Calculated properties

compound	symmetry	case	theory	closest potassium–silicon distance, charge state +1 [Å]	displacement of K from the lattice site in charge state +1 [Å]	closest potassium–silicon distance, charge state 0 [Å]	displacement of K from the lattice site in charge state 0 [Å]
GeSi3	P-4m2	K on Si's site, an ordered alloy, on the 2g site with 2 Si + 2 Ge neighbours at a mean 2.38 Å	r²SCAN	2.93	1.06	2.99	1.14